Within r²SCAN, a (110)-oriented surface of ferropseudobrookite (FeO₅Ti₂) is found to have an adsorption energy of undissociated H₂O with the run's XC functional of -0.82 eV.